Simulation summary

V2W15In2 (space group P4/mmm) by r²SCAN → formation energy per atom 0.01 eV/atom
SrHfO3 (space group Pnma) by r²SCAN → formation energy per atom -3.65 eV/atom; vs experiment: formation enthalpy = -426.26 kcal/mol (298 K)